HSE gives tetragonal TaAu2 [No. 139] (remark: without LO-TO splitting) a highest phonon wavenumber at q = 0 (without LO–TO splitting) of 149 cm⁻¹. r²SCAN gives AgBiOSe [P4/nmm] an atomic volume of 19.1 Å³/atom. Experiment gives La2Se3 (I-43d) a formation enthalpy of -933.5 kJ/mol. GGA-PBEsol gives monoclinic lanthanum(III) selenide [No. 11] an enthalpy of formation of -1.96 eV/atom. GW (G0W0@PBE) gives triclinic InAu2AsTe4 [No. 1] a calculated VBM–CBM gap of 0.57 eV. r²SCAN predicts that MgCd3SeTe3 [Pmm2] (-2% uniaxial strain along [010]) (remark: doubtful) has an εs of 9.6. HSE predicts that tetragonal PbHg2MgTe4 [No. 82] (using the CdHg2MgTe4 cell parameters) has a calculated VBM–CBM gap of 1.32 eV. DFT-LDA predicts that hexagonal NaAlPH [No. 186] has an atomic volume of 16.6 Å³/atom. GGA-PBEsol gives tetragonal YFe2Ga2C [No. 123] an enthalpy of formation of -0.43 eV/atom.